{"compound": "(0001) surface of β-Si3N4 with 6.0 OH and 6.0 NH groups per square nanometre", "system": "reaction O-H* + HfCpCl3 → O-Hf(C5H5)Cl2* + HCl (HfCpCl3 = trichloro(cyclopentadienyl)hafnium), surface cell area 1.50 nm²", "method": "optB88-vdW//r²SCAN+rVV10", "remark": "not checked against measurements; the gaseous product is hardly bound there; the slab has a lower form", "reaction energy from the separated reactants to the adsorbed products [eV]": -0.23}
{"compound": "clean (0001) surface of ruthenium", "system": "etch step ClF3(g) → Cl (on 3 Ru) + F (on 2 Ru) + 2 F (each on 3 Ru) (ClF3 breaking its Cl-F bond), 1.01 nm² supercell", "method": "RPBE//r²SCAN+rVV10", "remark": "not checked against measurements", "reaction energy from the separated reactants to the product [eV]": -7.91}
{"compound": "SiH3CH2CHCH2* decomposition to CH2CHCH2* + SiH3* on an Ni-terminated δ-Ni2Si(100) slab with axes labelled so that b < a < c", "method": "rev-vdW-DF2", "remark": "not checked against measurements", "reaction energy at infinite separation of the adsorbed species [eV]": -0.18}
{"compound": "CH3* + O* -> CH2* + OH* on Ir (111)", "method": "RPBE//rev-vdW-DF2", "remark": "not checked against measurements", "reaction energy at infinite separation of the adsorbed species [eV]": 0.26}
{"compound": "Si(100)-(2×1):Cl with one Cl on each dimer atom", "system": "etch step (*Ge)SiCl3 + Cl(g) → *Ge• + SiCl4(g) (Cl• breaking the last Si-Ge back bond, from the Si side; once the site has reacted with 2 Cl2; Ge in place of three of the site's Si neighbours), 1.18 nm² supercell", "method": "RPBE//r²SCAN+rVV10", "remark": "not checked against measurements; includes the strain of a crowded layer; other bonds change too; without the halogen atom's spin-orbit coupling", "energy of the separated products relative to the separated reactants [eV]": -5.86, "reaction energy with products still adsorbed, relative to the separated reactants [eV]": -5.67}
{"compound": "the reaction PH3* → PH2* + H* on Si-terminated tetragonal MoSi2(112)", "method": "r²SCAN+rVV10//rev-vdW-DF2", "remark": "not checked against measurements", "reaction energy at infinite separation of the adsorbed species [eV]": -0.87}
{"compound": "reaction Al(iPr-amd)(CH3)* → Al(CH3)* + iPr-amd* on Cu(111)", "system": "iPr-amd: N,N'-diisopropylacetamidinate", "method": "rev-vdW-DF2", "remark": "this method puts whole depositions too far uphill", "reaction energy at infinite separation of the adsorbed species [eV]": 1.07}
{"compound": "the reaction H2* → 2 H* on Mo(110) precovered with 8.0 O per nm²", "system": "1.12 nm² cell", "method": "optB88-vdW//rev-vdW-DF2", "remark": "not checked against measurements", "reaction energy at infinite separation of the adsorbed species [eV]": -0.73}
{"compound": "stepped Si(001)-(2×1) with nonrebonded SB steps, H-terminated except at the reaction site", "system": "reaction Br* + H* → HBr(g) (recombinative desorption) at two neighbouring atoms of a step's edge (Si-Br and Ge-H), 4.73 nm² supercell", "method": "RPBE//r²SCAN+rVV10", "remark": "not checked against measurements; a state with two lone dangling bonds may have a lower, spin-polarized form; its electronic state is in doubt", "ΔE to the non-interacting products (reaction energy) [eV]": 2.22}
{"compound": "the reaction COH* → CO* + H* on Co/Si-terminated CoSi(100)", "method": "RPBE//rev-vdW-DF2", "remark": "not checked against measurements", "reaction energy at infinite separation of the adsorbed species [eV]": -1.79}
{"compound": "1,3-CHD* → cyclo[CH2CHCHCHCHCH]* + H* on the Rh(111) surface", "system": "chd: 1,3-cyclohexadiene", "method": "rev-vdW-DF2", "remark": "not checked against measurements", "reaction energy at infinite separation of the adsorbed species [eV]": -0.62}
{"compound": "non-crystalline Ta2O5 with 4.7 surface OH groups per square nanometer", "system": "reaction [C2H5O]* + Ru(tmm)(CO)3 → [C2H5O]Ru(tmm)(CO)2* + CO (Ru(tmm)(CO)3 = tricarbonyl(trimethylenemethane)ruthenium) at a full inhibitor layer of ethanol (bound by EtOH + OH* → C2H5O* + H2O; 4.7 per nm²), less one molecule per cell,, surface cell area 1.27 nm²", "method": "HSE06-D3(BJ)//r²SCAN+rVV10", "remark": "not checked against measurements; one patch of a glass that a learned potential made; the slab has a lower form", "reaction energy from the separated reactants to the adsorbed products [eV]": 0.90, "reaction energy to the fully separated products, referenced to the separated reactants [eV]": 1.06}
{"compound": "W(110) with 3.5×10¹⁴ Cl/cm² on its terrace", "system": "etch step *WO + *Cl → WOCl(g) (the W is an adatom, and takes Cl from the terrace), 1.13 nm² supercell", "method": "rev-vdW-DF2//r²SCAN+rVV10", "remark": "not checked against measurements", "ΔE to the adsorbed final state, prior to desorption [eV]": -0.69, "ΔEr to the lowest-energy adsorbed product found [eV]": -0.82}
{"compound": "H loss from adsorbed Mo(NH3)Br2 to give Mo(NH2)Br2* and H* on β-Mo2N(001) with Mo/N termination", "method": "rev-vdW-DF2", "remark": "this method puts whole depositions too far uphill", "reaction energy at infinite separation of the adsorbed species [eV]": -0.30}
{"compound": "reaction Ti(CH3CH(CH3)O)4(NH)* + H* → Ti(CH3CH(CH3)O)3(NH)* + CH3CH(CH3)OH* on N/Ti-terminated TiN(100)", "method": "rev-vdW-DF2", "remark": "this method puts whole depositions too far uphill", "reaction energy at infinite separation of the adsorbed species [eV]": 0.26}
{"compound": "non-crystalline SiO2 with 4.1 surface OH groups per square nanometer", "system": "reaction O-H* + InMe3 → O-InMe2* + CH4 (InMe3 = trimethylindium), surface cell area 1.45 nm²", "method": "r²SCAN+rVV10", "remark": "not checked against measurements; one patch of a glass that a learned potential made; the slab has a lower form", "reaction energy from the separated reactants to the adsorbed products [eV]": -2.11, "reaction energy to the fully separated products, referenced to the separated reactants [eV]": -1.96, "gaseous product desorption energy [eV]": 0.15}